Computed values

Task: estimate the PBEsol result for CoNi3Al4 [R-3m] (+1.5% biaxial strain in the (0001) plane).
Answer: computed band gap 0.0 eV